We ran B3LYP-D4/C-PCM on the second intermediate in the aqueous oxidation of the Si-H bond of SiH2(NH2)-H (a cluster model of hydrogen-rich nitride or polysilazane) by HO2⁻ (3 further explicit waters, etchant at 1 mol/L, multistep oxidation; at this point: adduct) and found that its Si-H distance (bond to the leaving group) is 1.489 Å, its Si-O distance (new bond) is 1.744 Å and its angle between the new bond and the bond to the leaving group is 91 degrees. When the fourth transition state in the aqueous cleavage of the Si-H bond of SiH2(NH2)-H (a cluster model of hydrogen-rich nitride or polysilazane) by OH⁻ (3 further explicit waters, etchant at 1 mol/L, associative path; at this point: Si-H breaks) is calculated with B3LYP-D4/C-PCM, the Si-H distance (bond to the leaving group) is 2.293 Å and the magnitude of the imaginary frequency is 373 cm-1. When the gas-phase reaction SiH2(N(CH3)2)(OCH3) + CH3OH → SiH(N(CH3)2)(OCH3)2 + H2 is calculated with ωB97X-D3(BJ), the Si-H distance (reacting bond in the first reactant) is 1.49 Å, the Si-H Mayer bond order (reacting bond in the first reactant) is 0.95, the Hirshfeld charge on the Si in the first reactant is 0.41 e, the H-O distance (reacting bond in the second reactant) is 0.96 Å and the H-O Mayer bond order (reacting bond in the second reactant) is 0.98. When the gas-phase formation of PH2SiHI2 and H2 from SiH2I2 and PH3 by protonolysis is calculated with ωB97X-D3(BJ), the Si-H distance (reacting bond in the first reactant) is 1.48 Å, the Si-H Mayer bond order (reacting bond in the first reactant) is 0.94, the Hirshfeld charge on the Si in the first reactant is 0.24 e, the H-P distance (reacting bond in the second reactant) is 1.42 Å and the H-P Mayer bond order (reacting bond in the second reactant) is 0.98. We ran B3LYP-D4/C-PCM on the first transition state in the aqueous cleavage of the Si-H bond of SiH-H on an edge of a ten-atom cage cut from silicon and capped with H, as on a (100) face (a cluster model of silicon) by water (helped by NH3) (3 further explicit waters, etchant at 1 mol/L, associative path; at this point: Si-O forms and H transfer) and found that its Si-H distance (bond to the leaving group) is 1.483 Å, its magnitude of the imaginary frequency is 156 cm-1, its Si-O distance (forming bond) is 2.419 Å and its angle between the forming bond and the bond to the leaving group is 80 degrees. When the gas-phase ligand exchange SiH3N(CH3)2 + Ga(CH3)3 → SiH2(CH3)(N(CH3)2) + GaH(CH3)2 is calculated with ωB97X-D3(BJ), the Si-H distance (reacting bond in the first reactant) is 1.49 Å, the Si-H Mayer bond order (reacting bond in the first reactant) is 0.95, the Hirshfeld charge on the Si in the first reactant is 0.34 e, the Ga-C distance (reacting bond in the second reactant) is 1.97 Å, the Ga-C Mayer bond order (reacting bond in the second reactant) is 1.03 and the Hirshfeld charge on the Ga in the second reactant is 0.52 e. When the first transition state in the aqueous cleavage of the Si-H bond of Si(OSiH3)2(SiH3)-H (a cluster model of silicon's native oxide) by F⁻ with NH4⁺ (3 further explicit waters, etchant at 1 mol/L, its parts already together, associative path; at this point: Si-F forms) is calculated with B3LYP-D4/C-PCM, the Si-H distance (bond to the leaving group) is 1.475 Å, the magnitude of the imaginary frequency is 58 cm-1, the Si-F distance (forming bond) is 2.316 Å and the angle between the forming bond and the bond to the leaving group is 77 degrees. When the SiH(CH3)3 + CH3SH → Si(CH3)3(SCH3) + H2 TS (protolysis, gas phase) (reaction path with 2S+1 = 1) is calculated with ωB97X-D3(BJ), the Si-H distance (breaking bond) is 1.79 Å, the Si-H Mayer bond order (breaking bond) is 0.39, the H-S distance (breaking bond) is 1.72 Å, the H-S Mayer bond order (breaking bond) is 0.33, the Si-S distance (forming bond) is 2.54 Å and the Si-S Mayer bond order (forming bond) is 0.60.